hexagonal In3Ni2La (P6/mmm)
functional: r²SCAN
average volume per atom: 20.2 Å3/atom

tetragonal TiK2Cs2O4 (I-42m)
functional: r²SCAN+rVV10
average volume per atom: 25.6 Å3/atom

hexagonal Sn2Al3NiSc3 (P-62m)
functional: r²SCAN
average volume per atom: 19.0 Å3/atom

orthorhombic Rh5NiMg6 (Immm)
functional: r²SCAN
average volume per atom: 14.6 Å3/atom

Rb4ScPu3Se8 (R-3m)
functional: r²SCAN+rVV10
average volume per atom: 30.6 Å3/atom

tetragonal Ni9Mn2Ge (P4/mmm)
functional: r²SCAN
average volume per atom: 11.1 Å3/atom

PuNi2Si2 (I4/mmm)
functional: r²SCAN
average volume per atom: 15.0 Å3/atom

tetragonal InRu5Sc2B2 (P4/mbm)
functional: r²SCAN
average volume per atom: 13.8 Å3/atom